## orthorhombic Si3GeSn2 (space group Imm2)
r2SCAN results
energy of formation: 0.13 eV/atom